DFT results

monoclinic aluminum niobate [C2/m, no. 12]
functional: HSE06@PBE
calculated Eg: 5.56 eV